CuPt-ordered AsIn$_{2}$P (11$\bar{2}$0) surface, 4.2 Å film by GGA-PBEsol => average nearest-neighbor distance 2.516 Å, film thickness (nucleus to nucleus) 2.803 Å, shortest interatomic contact 2.483 Å
Ag (0001) surface (R$\bar{3}$m, rhombohedral), 21.0 Å film by GGA-PBE => mean density of states in a window of roughly ±0.2 eV centred on E$_{F}$ 0.300 states/eV per atom
S$_{4}$TiV (P2/m, monoclinic) by LDA => mean density of states in a window of roughly ±0.2 eV centred on E$_{F}$ 0.593 states/eV per atom
theta-Al$_{2}$O$_{3}$, neutral aluminum vacancy defect (6-fold site), 30-atom cell by GGA-PBEsol => average nearest-neighbor outward relaxation at the defect site 0.209 Å, largest displacement magnitude among host-lattice atoms 0.378 Å
Al$_{5}$CuNbTi (P4/mmm, tetragonal), tantalum at the niobium position, 1 in 4 by r²SCAN => mean density of states in a window of roughly ±0.4 eV centred on E$_{F}$ 0.638 states/eV per atom
CGeSn$_{2}$ (10$\bar{1}$0) surface (P6$_{3}$mc, hexagonal), 6.8 Å film by GGA-PBE => work function Φ 4.45 eV
Pb2STe (R-3m), (11-20) surface, 4.4 Å film by GGA-PBE => specific surface energy 0.16 J/m2
Sb$_{2}$Se$_{2}$Te, sheet by PET-OMat-S+D3(BJ) (machine-learned potential) => formation energy -0.08 eV/atom